Simulation summary

Q: What does DFT-PBE give for PrPt<sub>3</sub>Si [P4mm, No. 99]?
A: The average volume per atom is 19 Å^3/atom.

Task: estimate the DFT (r2SCAN) result for Sr<sub>2</sub>VO<sub>3</sub>Cl [P4/nmm, No. 129] (remark: the magnetic order is undecided).
Answer: maximum local moment m<sub>max</sub> 1.46 μ_B, spontaneous magnetization 0.00 T, magnitude of the spin polarisation of the Fermi-level density of states 0.0 % and energy by which FM order is favored over the best competing order -1 meV per magnetic atom

Task: estimate the DFT (r2SCAN) result for TaIrB<sub>4</sub> [Pmma, No. 51].
Answer: shear modulus μ 207.4 GPa and Young's modulus 502 GPa

Q: What does DFT-PBE give for cesium nickel bromide [P6<sub>3</sub>/mmc, No. 194]?
A: The maximum local moment m<sub>max</sub> is 1.41 μ_B, the spontaneous magnetization is 0.00 T and the energy by which FM order is favored over the best competing order is -5 meV per magnetic atom.

Task: estimate the hybrid DFT (HSE06) result for AgIr(PO<sub>4</sub>)<sub>2</sub> [P-1, No. 2].
Answer: enthalpy of formation -1.5 eV/atom

Q: What does hybrid DFT (HSE06) give for Sr<sub>2</sub>CaAlO<sub>4</sub>F [Fmmm, No. 69]?
A: The average volume per atom is 13 Å^3/atom.

Task: estimate the r²SCAN with independent particles and G0W0's gap, at long wavelengths result for Na<sub>3</sub>PSe<sub>2</sub>S<sub>2</sub> [P2<sub>1</sub>2<sub>1</sub>2, No. 18] (gap: G0W0, wavelength: 365, thickness: 500).
Answer: static refractive index in the independent-particle approximation 2.03 and IPA birefringence Δn(0) in the static limit 0.016

Q: What does hybrid DFT (HSE06) give for K3Ag2AuBi2 [C2/m]?
A: The calculated minimum direct energy gap is 1.26 eV.

Q: What does r²SCAN+rVV10 give for sodium hexachloroniobate [P2<sub>1</sub>, No. 4]?
A: The crystal density is 2.70 g/cm^3, the decomposition energy ΔE<sub>d</sub> (compound minus competing phases) is -6 meV atom⁻¹ and the cohesive energy of the solid is 3.70 eV/atom.

Task: estimate the r²SCAN+rVV10 result for KTlBr<sub>2</sub> [R-3m, No. 166].
Answer: crystal density 4.71 g/cm^3, decomposition energy ΔE<sub>d</sub> (compound minus competing phases) 19 meV atom⁻¹ and cohesive energy of the solid 3.01 eV/atom

Task: estimate the vdW-DF3-opt2 result for niobium oxide dibromide [C2, No. 5].
Answer: crystal density 4.92 g/cm^3 and decomposition energy ΔE<sub>d</sub> (compound minus competing phases) -38 meV atom⁻¹

Q: What does DFT (r2SCAN) give for NbMnCo<sub>2</sub> [Fm-3m, No. 225]?
A: The maximum local moment m<sub>max</sub> is 3.57 μ_B, the spontaneous magnetization is 1.33 T, the magnitude of the spin polarisation of the Fermi-level density of states is 87 % and the energy by which FM order is favored over the best competing order is 100 meV per magnetic atom.

Task: estimate the DFT (r2SCAN) result for Cs<sub>2</sub>Ag<sub>2</sub>ZrTe<sub>4</sub> [P4<sub>2</sub>/mcm, No. 132].
Answer: enthalpy of formation -1.0 eV/atom

Q: What does DFT (r2SCAN) give for La<sub>2</sub>Cu<sub>2</sub>O<sub>5</sub> [Pbam, No. 55]?
A: The enthalpy of formation is -2.4 eV/atom.

Q: What does derived from the RPA on formation and cohesion (on PBEsol's orbitals) give for Ca<sub>3</sub>BN<sub>3</sub> [P4/mmm, No. 123]?
A: The E<sub>form</sub>(RPA) normalised by the number of N atoms is -2.65 eV.

Q: What does r²SCAN+rVV10 give for ClOF3 [I-4]?
A: The enthalpy of formation is -0.6 eV/atom.

Task: estimate the r²SCAN+U result for Cd<sub>4</sub>CoI<sub>10</sub> [I-4, No. 82].
Answer: crystal density 3.10 g/cm^3 and decomposition energy ΔE<sub>d</sub> (compound minus competing phases) 20 meV atom⁻¹

Task: estimate the the RPA on formation and cohesion (on PBEsol's orbitals) result for lithium lanthanum orthosilicate [Pna2<sub>1</sub>, No. 33].
Answer: formation energy E<sub>f</sub> at the RPA level -3.17 eV/atom

Q: What does r²SCAN+rVV10 give for Ra<sub>2</sub>RuBr<sub>6</sub> [Fm-3m, No. 225]?
A: The average volume per atom is 29 Å^3/atom.

Q: What does DFT-PBE give for K<sub>2</sub>AuH<sub>5</sub> [P4/mmm, No. 123]?
A: The average volume per atom is 18 Å^3/atom.

Q: What does DFT (r2SCAN) give for Sr<sub>2</sub>Mg(BO<sub>3</sub>)<sub>2</sub> [C2/m, No. 12]?
A: The net spin moment is 0.0 μ_B/atom.

Q: What does r²SCAN+rVV10 give for Rh<sub>2</sub>Se<sub>3</sub> [Pbcn, No. 60]?
A: The crystal density is 8.11 g/cm^3, the cohesive energy of the solid is 4.47 eV/atom and the N(E<sub>F</sub>) is 0.064 per eV per atom.

Q: What does r²SCAN+rVV10 give for Cs<sub>2</sub>PbSnTe<sub>4</sub> [I-42m, No. 121]?
A: The net spin moment is 0.0 μ_B/atom.

Q: What does r²SCAN+U give for K<sub>4</sub>ScCr<sub>2</sub>F<sub>12</sub> [Cm, No. 8]?
A: The maximum local moment m<sub>max</sub> is 3.11 μ_B, the spontaneous magnetization is 0.00 T and the energy by which FM order is favored over the best competing order is -8 meV per magnetic atom.